Simulation summary

Formula  Space group  System  Functional  Remark  Result
orthorhombic Zr2AuGa  Cmmm  -  DFT-PBEsol  without LO-TO splitting  top zone-centre optical mode 230 1/cm
tetragonal Sb4AlNAs4  I-4  uniaxial strain ∥ [110]: -0.5%  DFT-r2SCAN  -  theoretical energy gap 0.00 eV